DFT results

compound	system	theory	remark	mean reaction energy (from zero up to this coverage) [eV]
F adsorbed on clean W(100), coverage 15.0 nm⁻²	reaction HF(g) → F(surface) + 1/2 H2(g), 0.80 nm² cell	r2SCAN+rVV10	this method missed its lab check; r2SCAN+rVV10's magnetism here may be an artefact	-1.68